Computed values

| Crystal | Theory | Hole barrier from Cu2S into Ba3As2O8 [eV] | Electron barrier from Ba3As2O8 into Cu2S [eV] |
|---|---|---|---|
| P43212 Cu2S(101) on R-3m Ba3As2O8(01-12) | r2SCAN+rVV10 with HSE06 band edges | 3.16 | -1.79 |